Simulation summary

Sc6WSb2 in No. 189 by r2SCAN -> DOS at EF 0.37 per eV per atom
Sr2BiPdO6 in No. 14 by r2SCAN -> DOS at EF 0.18 per eV per atom
CrNi2Pt3 in No. 65 by r2SCAN -> DOS at EF 0.96 per eV per atom
La3Zr7Ir4 in No. 12 by r2SCAN -> DOS at EF 0.90 per eV per atom
Ti2MnSi2 in No. 71 by r2SCAN -> DOS at EF 0.29 per eV per atom
BaPt4In6 in No. 187 by r2SCAN -> DOS at EF 0.34 per eV per atom
UV2Se6 in C2/m by r2SCAN+rVV10 -> DOS at EF 0.56 per eV per atom
Ca2MgAu3Zn4 in No. 115 by r2SCAN -> DOS at EF 0.42 per eV per atom
Cu6TaO8 in No. 22 by r2SCAN+U -> DOS at EF 0.054 per eV per atom
Sc5HfRu6 in No. 71 by r2SCAN -> DOS at EF 0.63 per eV per atom
HfZrCSb in No. 164 by r2SCAN -> DOS at EF 0.46 per eV per atom
V6WMo3 in No. 11 by r2SCAN -> DOS at EF 0.85 per eV per atom
TaFe3 in No. 160 by r2SCAN -> DOS at EF 0.71 per eV per atom
Ra2YbAg5S6 in No. 12 by r2SCAN -> DOS at EF 0.42 per eV per atom
SrLaPt in Pmmn by r2SCAN+rVV10 -> DOS at EF 0.75 per eV per atom
Ti3Rh4Au in No. 123 by r2SCAN -> DOS at EF 0.51 per eV per atom
La6CoRh2Ir in R3 by r2SCAN -> DOS at EF 0.49 per eV per atom
NiSeO2 in No. 6 by r2SCAN+U -> DOS at EF 0.10 per eV per atom
La3Ir2Ga2 in No. 57 by r2SCAN -> DOS at EF 0.51 per eV per atom
Hf2InB in No. 194 by r2SCAN -> DOS at EF 0.48 per eV per atom
VRh4Zn3 in No. 47 by r2SCAN -> DOS at EF 0.47 per eV per atom
VW2B4 in No. 71 by r2SCAN -> DOS at EF 0.31 per eV per atom
Pd2CuAu in No. 123 by r2SCAN -> DOS at EF 0.49 per eV per atom
Nb5RuPt4 in No. 123 by r2SCAN -> DOS at EF 0.76 per eV per atom